Simulation summary

Ir(111)-(2×2) with 0.25 ML of O in fcc sites, surface Ir atom (bonded to H and 9 Ir, and to B of the adsorbate; 1.1 Å below the adsorbate-free surface's top heavy atom) beside reacted B2H6 (split into B2H4 (on Ir and O) and 2 × H (on Ir)), at a coverage of 0.98/nm² / r²SCAN on r²SCAN+rVV10 geometries (remark: other products may be lower) / Bader charge of Ir (ground state): -0.18 e / Bader charge of Ir (with the core hole, counting its charge): -0.34 e
intermediate of the gas-phase ligand exchange Mo(N(CH3)2)4 + SiH2Cl2 → Mo(N(CH3)2)3Cl + SiH2ClN(CH3)2, 2S+1 = 1, bonds present: old and new, off-path structure / ωB97X-D3(BJ) / Si-N distance (bond that the reaction forms): 1.97 Å / Si-N Mayer bond order (bond that the reaction forms): 0.62
amorphous 1:4:1 indium-gallium-zinc oxide, Ga atom (bonded to 4 O; 3.39 Å from the defect) at interstitial H (charge -1; as H on metal; nearest metals Zn at 1.6 Å, Ga at 1.8 Å, Ga at 2.7 Å, Ga at 3.4 Å and Ga at 3.4 Å) / r2SCAN (remark: not checked against measurements; a learned potential made the glass; usually not the lowest form at this charge; without the cell's charged background, about 0.2 eV higher per unit of positive charge; with the core hole its sign may differ) / initial-state Ga 1s binding-energy shift (relative to its element's mean in the defect-free film): -0.05 eV / initial-state Ga 1s binding-energy shift (relative to the same atom without the defect): -0.07 eV
tetragonal (P42/nmc) ZrO2 with La on 6.25% of the cation sites, compensating vacancies on 1.56% of the O sites and uncompensated vacancies on 3.12% of the O sites, stress-free, one quasi-random Zr30La2O61 cell / r²SCAN+rVV10 (remark: this method missed its lab check) / mean static permittivity (at fixed strain): 45.9 / lowest principal static permittivity (at fixed strain): 21.2 / middle principal static permittivity (at fixed strain): 47.4 / highest principal static permittivity (at fixed strain): 69.0
polar orthorhombic (Pca21) Hf0.5Zr0.5O2 with Sn on 6.25% of the cation sites, stress-free, one quasi-random Hf15Zr15Sn2O64 cell, uniform polarization reversal with the polar and spacer layers swapping roles / r2SCAN (remark: not checked against measurements) / energy of the reversed state relative to the start, with the dopants left in place: 0.1 meV per formula unit / spontaneous polarization (half the charge switched along c): 49.5 μC/cm²
clean Mo(110), MoCl5 adsorbed on a full inhibitor layer of ethanethiol (bound by EtSH → C2H5S* + ½ H2; 5.9 per nm²), A = 1.54 nm² per cell / transition-state theory on r²SCAN+rVV10 (remark: not checked against measurements; each molecule is taken to wait as the bound ion; the adsorbed precursor is ionized, so this holds only at about one per cell; with estimated vibrations) / Arrhenius activation energy of molecular desorption (400 °C): 2.45 eV / log10 of the prefactor of molecular desorption in s⁻¹ (400 °C): 16.8 / log10 of the rate constant of molecular desorption in s⁻¹ (250 °C): -6.8 / log10 of the rate constant of molecular desorption in s⁻¹ (400 °C): -1.5 / log10 of the rate constant of molecular desorption in s⁻¹ (550 °C): 1.8
RuOCp adsorbed on Ru(10-15) / r²SCAN+rVV10//rev-vdW-DF2 (remark: the same calculation in rev-vdW-DF2 missed its lab check) / formation energy (against Ru(s), CH4(g), H2O(g) and H2(g)): 3.84 eV
gas-phase reaction FeCpH(CO)2 → FeCpH(CO) + CO / r²SCAN-D4//PBE0-D3(BJ) (remark: this method missed its lab check) / bond dissociation enthalpy at 298 K: 223.9 kJ/mol
gaseous B(tBu)Cl2, name: (tert-butyl)dichloroborane / ωB97M-V//ωB97X-D3(BJ) (remark: not checked against measurements) / adiabatic electron affinity: 0.12 eV / anion vertical detachment energy: 1.13 eV
amorphous In-Ga mixed oxide with a molar In-to-Ga ratio of 1:5, In atom (bonded to 6 O at 2.08 to 2.35 Å), sample 1, generated by quenching, no defect introduced / LAK on r²SCAN geometries (remark: such values missed their lab check, which had only other elements; a learned potential made the glass) / quadrupole coupling C_Q of ¹¹⁵In: 160 MHz
clean Cu(111), reaction Hf(NO3)4 → HfN4O12* (with its ring open) at a full inhibitor layer of acetylacetone (enol) (bound by Hacac → C5H7O2* + ½ H2; 2.7 per nm²), A = 1.48 nm² per cell / r²SCAN+rVV10 (remark: the inhibitors move aside, over an unknown barrier) / Bader charge of the reacting O atom at the transition state: -0.90 e / Bader charge of the reacting N atom at the transition state: 0.36 e
amorphous 2:1:3 indium-gallium-zinc oxide, Ga atom (bonded to 5 O; 3.00 Å from the defect) at interstitial H (charge -1; as a hydroxyl; nearest metals Zn at 2.4 Å, Ga at 2.5 Å, In at 2.7 Å, In at 2.7 Å and In at 2.7 Å) / LAK on r²SCAN geometries (remark: such values missed their lab check; a learned potential made the glass; metals trap two of the electrons, and in HSE06 such forms are almost never as stable as charge +1; includes a lasting rearrangement of the glass) / quadrupole coupling C_Q of ⁷¹Ga: -15.5 MHz